Task: estimate the r²SCAN result for the point defect Arᵢ in iridium silicide (IrSi) [Pnma, #62] (most stable site, Ar next to 4 Ir and 5 Si, host Si/Ir displaced off the lattice sites).
Answer: minimum Ar-Ir distance 2.48 Å, minimum Ar-Si distance 2.73 Å, d(Ar–V_Ir) with the vacancy at the nearest ideal Ir site 1.04 Å and shortest Ar–V_Si distance 1.4 Å